* HfZr$_2$N$_3$ (space group P$\bar{3}$m1, no. 164), dilute Ta solute: r²SCAN ΔH$_{sol}$(Ta) -0.97 eV, tantalum solution energy E$_{sol}$ at saturation 0.55 eV, relaxation volume of the Ta solute -2.3 Å3
* Ti$_3$V$_3$C (space group Fd$\bar{3}$m, no. 227): r²SCAN magnetic moment per atom 0.10 μ_B/atom
* Zr$_3$Ti$_2$Si$_3$ (space group P6$_3$/mcm, no. 193), wavelength: 633, thickness: 10: r²SCAN lowest of the three principal plasma energies 2.09 eV, intermediate principal plasma energy normalized to the largest 1, reflectivity R(λ = 633 nm) 55 %, plasmonic quality factor −ε$_1$/ε$_2$ at 633 nm 0.00, CIE L* 78, redness (a*) -2
* pyrochlore Y$_2$Cr$_2$O$_7$: r²SCAN calculated band gap 0.06 eV
* CsRh$_2$P$_2$(001) slab (space group I4/mmm, no. 139): the study of adsorption in HSE06 (starting from r2SCAN's structures) HSE06-calculated hydrogen adsorption energy ΔE_H 0.58 eV, HSE06 adsorption energy of CO -0.225 eV, ΔE$_{ads}$(H) − ΔE$_{ads}$(CO) (HSE06) 0.80 eV
* La15YMo8O48 (space group Cm): HSE06 calculated band gap 5.01 eV
* SrRhAl$_4$Si$_2$(001) slab (space group P4/mmm, no. 123): r²SCAN E$_{surf}$ 0.90 J/m^2
* Mg4Se3S (space group R3m): HSE06 calculated minimum direct energy gap 3.63 eV, mass per unit volume 2.98 g/cm³, energy relative to competing phases 18 meV atom⁻¹
* B1 strontia: a fit to the RPA's screening (on r2SCAN's bands) screening wave vector 1.39 Å⁻¹
* GaSn2As (space group I-42d): r2SCAN+rVV10 magnetic moment per atom 0.00 μ_B/atom
* Ti$_3$NbTl$_2$C$_2$(10$\bar{1}$0) slab (space group P3m1, no. 156): r2SCAN+rVV10 E$_{surf}$ 2.07 J/m^2
* SrMo$_6$Te$_6$ (space group P$\bar{6}$, no. 174): r2SCAN+rVV10 formation energy -0.53 eV atom⁻¹
* SbO(PO$_4$) (space group C2/c, no. 15): r²SCAN fixed-lattice temperature coefficient of the bandgap dE_g/dT around 300 K using r2SCAN phonons -0.869 meV/K
* HgGeN$_2$ (space group Pna2$_1$, no. 33): HSE06 smallest vertical energy difference, up to 5 eV, between the electron band and the next band near the conduction band edge in HSE06 2.76 eV
* Na2Y2B2TeO10 (space group P21/c): r²SCAN magnetic moment per atom 0.00 μ_B/atom
* ScHf$_2$Ir$_3$ (space group P4/mmm, no. 123): r²SCAN mass per unit volume 15.82 g/cm³, energy relative to competing phases 54 meV atom⁻¹, cohesive energy per atom 7.38 eV atom⁻¹, total DOS at the Fermi energy 0.53 per eV per atom